Computed values

formula, symmetry, system, functional, remark, result
copper indium gallium oxide Cu4In3GaO8, P2/m, "N dopant on an O site (site 3 of 4), sublattice concentration 1/16", r2SCAN+D4, doubtful: it includes the strain energy of another functional's geometry, ΔE_sub 4.0 eV
zirconium titanium telluride Zr3TiTe8, R-3m, "freestanding sheet, thickness 1 layer", r2SCAN+SOC, -, work function Φ 5.0 eV